Computed values

With r²SCAN+U, we obtain for VMnBiO5 (P-1, No. 2) (remark: without scattering by spins) an a-axis lattice thermal conductivity κ_lat at 300 K (r2SCAN+U, phonon BTE) of 3.34 W m-1 K-1, a lattice contribution to the thermal conductivity along b at 300 K (Peierls–Boltzmann equation, r2SCAN with a Hubbard U correction) of 2.95 W m-1 K-1, a κ_L along c at 300 K (r2SCAN+U, phonon BTE) of 3.51 W m-1 K-1, a maximum directional κ_L at 300 K from the r2SCAN+U phonon Boltzmann transport equation of 3.90 W m-1 K-1 and a directionally averaged isotopically pure lattice thermal conductivity κ_lat at 300 K from the Boltzmann transport equation with r²SCAN+U of 3.27 W m-1 K-1. Calculations on Cu2Al6O5(BO3)4 (Cm) with r²SCAN+U (remark: without scattering by spins) yield an a-axis lattice thermal conductivity κ_lat at 300 K (r2SCAN+U, phonon BTE) of 3.60 W m-1 K-1, a lattice contribution to the thermal conductivity along b at 300 K (Peierls–Boltzmann equation, r2SCAN with a Hubbard U correction) of 4.61 W m-1 K-1, a κ_L along c at 300 K (r2SCAN+U, phonon BTE) of 3.88 W m-1 K-1, a maximum directional κ_L at 300 K from the r2SCAN+U phonon Boltzmann transport equation of 4.61 W m-1 K-1 and a directionally averaged isotopically pure lattice thermal conductivity κ_lat at 300 K from the Boltzmann transport equation with r²SCAN+U of 4.22 W m-1 K-1. Calculations on Ca2Co(SO3)3 (P-1) with r²SCAN+U (remark: without scattering by spins) yield an a-axis lattice thermal conductivity κ_lat at 300 K (r2SCAN+U, phonon BTE) of 2.06 W m-1 K-1, a lattice contribution to the thermal conductivity along b at 300 K (Peierls–Boltzmann equation, r2SCAN with a Hubbard U correction) of 1.62 W m-1 K-1, a κ_L along c at 300 K (r2SCAN+U, phonon BTE) of 2.11 W m-1 K-1, a maximum directional κ_L at 300 K from the r2SCAN+U phonon Boltzmann transport equation of 2.19 W m-1 K-1 and a directionally averaged isotopically pure lattice thermal conductivity κ_lat at 300 K from the Boltzmann transport equation with r²SCAN+U of 1.95 W m-1 K-1. Calculations on ZnFe2O4 (Imma) with r²SCAN+U (remark: without scattering by spins) yield an a-axis lattice thermal conductivity κ_lat at 300 K (r2SCAN+U, phonon BTE) of 13.50 W m-1 K-1, a lattice contribution to the thermal conductivity along b at 300 K (Peierls–Boltzmann equation, r2SCAN with a Hubbard U correction) of 12.80 W m-1 K-1, a κ_L along c at 300 K (r2SCAN+U, phonon BTE) of 12.08 W m-1 K-1, a maximum directional κ_L at 300 K from the r2SCAN+U phonon Boltzmann transport equation of 13.50 W m-1 K-1 and a directionally averaged isotopically pure lattice thermal conductivity κ_lat at 300 K from the Boltzmann transport equation with r²SCAN+U of 12.91 W m-1 K-1. In experiments on ZnFe2O4 (Fd-3m), the thermal conductivity is 0.04 W/(cm K), or 4 W/(m K) (ceramic, 300 K, sintered at 1300 C, longitudinal heat flow). In experiments on ZnFe2O4 (spinel, Fd-3m), the thermal conductivity is 6.28 W/(m K) (298 K, approximate). Calculations on ZnCuBaF7 (P2_1/c, No. 14) with r²SCAN+U (remark: without scattering by spins) yield an a-axis lattice thermal conductivity κ_lat at 300 K (r2SCAN+U, phonon BTE) of 1.76 W m-1 K-1, a lattice contribution to the thermal conductivity along b at 300 K (Peierls–Boltzmann equation, r2SCAN with a Hubbard U correction) of 1.87 W m-1 K-1, a κ_L along c at 300 K (r2SCAN+U, phonon BTE) of 2.10 W m-1 K-1, a maximum directional κ_L at 300 K from the r2SCAN+U phonon Boltzmann transport equation of 2.12 W m-1 K-1 and a directionally averaged isotopically pure lattice thermal conductivity κ_lat at 300 K from the Boltzmann transport equation with r²SCAN+U of 1.92 W m-1 K-1. Calculations on MnNiBi2O6 (C2/c, No. 15) with r²SCAN+U (remark: without scattering by spins) yield an a-axis lattice thermal conductivity κ_lat at 300 K (r2SCAN+U, phonon BTE) of 2.63 W m-1 K-1, a lattice contribution to the thermal conductivity along b at 300 K (Peierls–Boltzmann equation, r2SCAN with a Hubbard U correction) of 2.47 W m-1 K-1, a κ_L along c at 300 K (r2SCAN+U, phonon BTE) of 2.50 W m-1 K-1, a maximum directional κ_L at 300 K from the r2SCAN+U phonon Boltzmann transport equation of 2.64 W m-1 K-1 and a directionally averaged isotopically pure lattice thermal conductivity κ_lat at 300 K from the Boltzmann transport equation with r²SCAN+U of 2.52 W m-1 K-1. With r²SCAN+U, we obtain for delafossite GaCuO2 (R-3m, No. 166) an a-axis lattice thermal conductivity κ_lat at 300 K (r2SCAN+U, phonon BTE) of 23.47 W m-1 K-1, a lattice contribution to the thermal conductivity along b at 300 K (Peierls–Boltzmann equation, r2SCAN with a Hubbard U correction) of 23.47 W m-1 K-1, a κ_L along c at 300 K (r2SCAN+U, phonon BTE) of 40.81 W m-1 K-1, a maximum directional κ_L at 300 K from the r2SCAN+U phonon Boltzmann transport equation of 40.81 W m-1 K-1, a thermal-conductivity-weighted median phonon mean free path Λ_50 at 300 K (Boltzmann transport, r2SCAN with Hubbard U) of 122.0 nm and a directionally averaged isotopically pure lattice thermal conductivity κ_lat at 300 K from the Boltzmann transport equation with r²SCAN+U of 29.75 W m-1 K-1. With r²SCAN+U, we obtain for NiGeB2O6 (R-3, No. 148) (remark: without scattering by spins) an a-axis lattice thermal conductivity κ_lat at 300 K (r2SCAN+U, phonon BTE) of 23.83 W m-1 K-1, a lattice contribution to the thermal conductivity along b at 300 K (Peierls–Boltzmann equation, r2SCAN with a Hubbard U correction) of 23.83 W m-1 K-1, a κ_L along c at 300 K (r2SCAN+U, phonon BTE) of 17.50 W m-1 K-1, a maximum directional κ_L at 300 K from the r2SCAN+U phonon Boltzmann transport equation of 23.83 W m-1 K-1 and a directionally averaged isotopically pure lattice thermal conductivity κ_lat at 300 K from the Boltzmann transport equation with r²SCAN+U of 22.50 W m-1 K-1. With r²SCAN+U, we obtain for WScO4 (Cmmm, No. 65) (remark: without scattering by spins) an a-axis lattice thermal conductivity κ_lat at 300 K (r2SCAN+U, phonon BTE) of 16.14 W m-1 K-1, a lattice contribution to the thermal conductivity along b at 300 K (Peierls–Boltzmann equation, r2SCAN with a Hubbard U correction) of 14.08 W m-1 K-1, a κ_L along c at 300 K (r2SCAN+U, phonon BTE) of 31.84 W m-1 K-1, a maximum directional κ_L at 300 K from the r2SCAN+U phonon Boltzmann transport equation of 31.84 W m-1 K-1 and a directionally averaged isotopically pure lattice thermal conductivity κ_lat at 300 K from the Boltzmann transport equation with r²SCAN+U of 20.79 W m-1 K-1. With r²SCAN+U, we obtain for Au2NiGeO4 (P2/m, No. 10) (remark: without scattering by spins) an a-axis lattice thermal conductivity κ_lat at 300 K (r2SCAN+U, phonon BTE) of 14.72 W m-1 K-1, a lattice contribution to the thermal conductivity along b at 300 K (Peierls–Boltzmann equation, r2SCAN with a Hubbard U correction) of 18.87 W m-1 K-1, a κ_L along c at 300 K (r2SCAN+U, phonon BTE) of 22.94 W m-1 K-1, a maximum directional κ_L at 300 K from the r2SCAN+U phonon Boltzmann transport equation of 23.90 W m-1 K-1 and a directionally averaged isotopically pure lattice thermal conductivity κ_lat at 300 K from the Boltzmann transport equation with r²SCAN+U of 19.45 W m-1 K-1. With r²SCAN+U, we obtain for Na4CuO3 (Cc) (remark: without scattering by spins) an a-axis lattice thermal conductivity κ_lat at 300 K (r2SCAN+U, phonon BTE) of 1.01 W m-1 K-1, a lattice contribution to the thermal conductivity along b at 300 K (Peierls–Boltzmann equation, r2SCAN with a Hubbard U correction) of 1.12 W m-1 K-1, a κ_L along c at 300 K (r2SCAN+U, phonon BTE) of 1.18 W m-1 K-1, a maximum directional κ_L at 300 K from the r2SCAN+U phonon Boltzmann transport equation of 1.20 W m-1 K-1 and a directionally averaged isotopically pure lattice thermal conductivity κ_lat at 300 K from the Boltzmann transport equation with r²SCAN+U of 1.11 W m-1 K-1. With r²SCAN+U, we obtain for MnLaSbO6 (P312, No. 149) (remark: without scattering by spins) an a-axis lattice thermal conductivity κ_lat at 300 K (r2SCAN+U, phonon BTE) of 9.22 W m-1 K-1, a lattice contribution to the thermal conductivity along b at 300 K (Peierls–Boltzmann equation, r2SCAN with a Hubbard U correction) of 9.22 W m-1 K-1, a κ_L along c at 300 K (r2SCAN+U, phonon BTE) of 7.19 W m-1 K-1, a maximum directional κ_L at 300 K from the r2SCAN+U phonon Boltzmann transport equation of 9.22 W m-1 K-1 and a directionally averaged isotopically pure lattice thermal conductivity κ_lat at 300 K from the Boltzmann transport equation with r²SCAN+U of 8.56 W m-1 K-1. With r²SCAN+U, we obtain for FeCuBi2O6 (R3, No. 146) (remark: without scattering by spins) an a-axis lattice thermal conductivity κ_lat at 300 K (r2SCAN+U, phonon BTE) of 3.95 W m-1 K-1, a lattice contribution to the thermal conductivity along b at 300 K (Peierls–Boltzmann equation, r2SCAN with a Hubbard U correction) of 3.95 W m-1 K-1, a κ_L along c at 300 K (r2SCAN+U, phonon BTE) of 3.21 W m-1 K-1, a maximum directional κ_L at 300 K from the r2SCAN+U phonon Boltzmann transport equation of 3.95 W m-1 K-1 and a directionally averaged isotopically pure lattice thermal conductivity κ_lat at 300 K from the Boltzmann transport equation with r²SCAN+U of 3.70 W m-1 K-1. With r²SCAN+U, we obtain for double perovskite WZnBa2O6 an a-axis lattice thermal conductivity κ_lat at 300 K (r2SCAN+U, phonon BTE) of 4.46 W m-1 K-1, a lattice contribution to the thermal conductivity along b at 300 K (Peierls–Boltzmann equation, r2SCAN with a Hubbard U correction) of 4.46 W m-1 K-1, a κ_L along c at 300 K (r2SCAN+U, phonon BTE) of 4.46 W m-1 K-1, a maximum directional κ_L at 300 K from the r2SCAN+U phonon Boltzmann transport equation of 4.46 W m-1 K-1, a thermal-conductivity-weighted median phonon mean free path Λ_50 at 300 K (Boltzmann transport, r2SCAN with Hubbard U) of 10.6 nm and a directionally averaged isotopically pure lattice thermal conductivity κ_lat at 300 K from the Boltzmann transport equation with r²SCAN+U of 4.48 W m-1 K-1. Calculations on CoPrSrO4 (I4mm, No. 107) with r²SCAN+U yield an a-axis lattice thermal conductivity κ_lat at 300 K (r2SCAN+U, phonon BTE) of 8.13 W m-1 K-1, a lattice contribution to the thermal conductivity along b at 300 K (Peierls–Boltzmann equation, r2SCAN with a Hubbard U correction) of 8.13 W m-1 K-1, a κ_L along c at 300 K (r2SCAN+U, phonon BTE) of 7.44 W m-1 K-1, a maximum directional κ_L at 300 K from the r2SCAN+U phonon Boltzmann transport equation of 8.13 W m-1 K-1, a thermal-conductivity-weighted median phonon mean free path Λ_50 at 300 K (Boltzmann transport, r2SCAN with Hubbard U) of 52.5 nm and a directionally averaged isotopically pure lattice thermal conductivity κ_lat at 300 K from the Boltzmann transport equation with r²SCAN+U of 7.91 W m-1 K-1. With r²SCAN+U, we obtain for ilmenite-type TiMnO3 (remark: without scattering by spins) an a-axis lattice thermal conductivity κ_lat at 300 K (r2SCAN+U, phonon BTE) of 8.68 W m-1 K-1, a lattice contribution to the thermal conductivity along b at 300 K (Peierls–Boltzmann equation, r2SCAN with a Hubbard U correction) of 8.68 W m-1 K-1, a κ_L along c at 300 K (r2SCAN+U, phonon BTE) of 7.23 W m-1 K-1, a maximum directional κ_L at 300 K from the r2SCAN+U phonon Boltzmann transport equation of 8.68 W m-1 K-1 and a directionally averaged isotopically pure lattice thermal conductivity κ_lat at 300 K from the Boltzmann transport equation with r²SCAN+U of 8.21 W m-1 K-1. With r²SCAN+U+rVV10, we obtain for VCa2Cl6 (C2/m, No. 12) (remark: without scattering by spins) an a-axis lattice thermal conductivity κ_lat at 300 K (r2SCAN+U, phonon BTE) of 2.30 W m-1 K-1, a lattice contribution to the thermal conductivity along b at 300 K (Peierls–Boltzmann equation, r2SCAN with a Hubbard U correction) of 5.54 W m-1 K-1, a κ_L along c at 300 K (r2SCAN+U, phonon BTE) of 2.18 W m-1 K-1, a directionally averaged isotopically pure lattice thermal conductivity κ_lat at 300 K from the Boltzmann transport equation with r²SCAN+U of 3.53 W m-1 K-1 and a largest principal value of the r2SCAN+U+vdW lattice thermal conductivity tensor at 300 K of 5.5 W m-1 K-1. Calculations on TaMnO4 (P-1, No. 2) with r²SCAN+U (remark: without scattering by spins) yield an a-axis lattice thermal conductivity κ_lat at 300 K (r2SCAN+U, phonon BTE) of 8.35 W m-1 K-1, a lattice contribution to the thermal conductivity along b at 300 K (Peierls–Boltzmann equation, r2SCAN with a Hubbard U correction) of 10.13 W m-1 K-1, a κ_L along c at 300 K (r2SCAN+U, phonon BTE) of 6.63 W m-1 K-1, a maximum directional κ_L at 300 K from the r2SCAN+U phonon Boltzmann transport equation of 11.03 W m-1 K-1 and a directionally averaged isotopically pure lattice thermal conductivity κ_lat at 300 K from the Boltzmann transport equation with r²SCAN+U of 8.50 W m-1 K-1. With r²SCAN+U, we obtain for CrAg2O2 (P-3m1, No. 164) (remark: without scattering by electrons or spins; metallic, and in good metals electrons carry most of the heat; the lattice part leaves out scattering by electrons, so may be too high) an a-axis lattice thermal conductivity κ_lat at 300 K (r2SCAN+U, phonon BTE) of 21.42 W m-1 K-1, a lattice contribution to the thermal conductivity along b at 300 K (Peierls–Boltzmann equation, r2SCAN with a Hubbard U correction) of 21.42 W m-1 K-1, a κ_L along c at 300 K (r2SCAN+U, phonon BTE) of 3.70 W m-1 K-1, a maximum directional κ_L at 300 K from the r2SCAN+U phonon Boltzmann transport equation of 21.42 W m-1 K-1 and a directionally averaged isotopically pure lattice thermal conductivity κ_lat at 300 K from the Boltzmann transport equation with r²SCAN+U of 15.72 W m-1 K-1. With r²SCAN+U, we obtain for FeZnF4 (Cmmm, No. 65) (remark: without scattering by spins) an a-axis lattice thermal conductivity κ_lat at 300 K (r2SCAN+U, phonon BTE) of 6.26 W m-1 K-1, a lattice contribution to the thermal conductivity along b at 300 K (Peierls–Boltzmann equation, r2SCAN with a Hubbard U correction) of 6.05 W m-1 K-1, a κ_L along c at 300 K (r2SCAN+U, phonon BTE) of 8.61 W m-1 K-1, a maximum directional κ_L at 300 K from the r2SCAN+U phonon Boltzmann transport equation of 8.61 W m-1 K-1 and a directionally averaged isotopically pure lattice thermal conductivity κ_lat at 300 K from the Boltzmann transport equation with r²SCAN+U of 7.01 W m-1 K-1. Calculations on MgMo2O4 (Fd-3m) with r²SCAN+U (remark: without scattering by spins) yield an a-axis lattice thermal conductivity κ_lat at 300 K (r2SCAN+U, phonon BTE) of 30.11 W m-1 K-1, a lattice contribution to the thermal conductivity along b at 300 K (Peierls–Boltzmann equation, r2SCAN with a Hubbard U correction) of 30.11 W m-1 K-1, a κ_L along c at 300 K (r2SCAN+U, phonon BTE) of 30.11 W m-1 K-1, a maximum directional κ_L at 300 K from the r2SCAN+U phonon Boltzmann transport equation of 30.11 W m-1 K-1 and a directionally averaged isotopically pure lattice thermal conductivity κ_lat at 300 K from the Boltzmann transport equation with r²SCAN+U of 32.58 W m-1 K-1. Calculations on V2ScO6 (Cm, No. 8) with r²SCAN+U (remark: without scattering by spins) yield an a-axis lattice thermal conductivity κ_lat at 300 K (r2SCAN+U, phonon BTE) of 2.26 W m-1 K-1, a lattice contribution to the thermal conductivity along b at 300 K (Peierls–Boltzmann equation, r2SCAN with a Hubbard U correction) of 3.58 W m-1 K-1, a κ_L along c at 300 K (r2SCAN+U, phonon BTE) of 2.98 W m-1 K-1, a maximum directional κ_L at 300 K from the r2SCAN+U phonon Boltzmann transport equation of 3.58 W m-1 K-1 and a directionally averaged isotopically pure lattice thermal conductivity κ_lat at 300 K from the Boltzmann transport equation with r²SCAN+U of 2.84 W m-1 K-1. With r²SCAN+U, we obtain for CeNi(BO3)2 (R-3) (remark: without scattering by spins) an a-axis lattice thermal conductivity κ_lat at 300 K (r2SCAN+U, phonon BTE) of 5.59 W m-1 K-1, a lattice contribution to the thermal conductivity along b at 300 K (Peierls–Boltzmann equation, r2SCAN with a Hubbard U correction) of 5.59 W m-1 K-1, a κ_L along c at 300 K (r2SCAN+U, phonon BTE) of 5.20 W m-1 K-1, a maximum directional κ_L at 300 K from the r2SCAN+U phonon Boltzmann transport equation of 5.59 W m-1 K-1 and a directionally averaged isotopically pure lattice thermal conductivity κ_lat at 300 K from the Boltzmann transport equation with r²SCAN+U of 5.52 W m-1 K-1. With r²SCAN+U, we obtain for RaAg2MnV2O8 (P-3) (remark: without scattering by spins) an a-axis lattice thermal conductivity κ_lat at 300 K (r2SCAN+U, phonon BTE) of 0.94 W m-1 K-1, a lattice contribution to the thermal conductivity along b at 300 K (Peierls–Boltzmann equation, r2SCAN with a Hubbard U correction) of 0.94 W m-1 K-1, a κ_L along c at 300 K (r2SCAN+U, phonon BTE) of 0.83 W m-1 K-1, a maximum directional κ_L at 300 K from the r2SCAN+U phonon Boltzmann transport equation of 0.94 W m-1 K-1 and a directionally averaged isotopically pure lattice thermal conductivity κ_lat at 300 K from the Boltzmann transport equation with r²SCAN+U of 0.91 W m-1 K-1.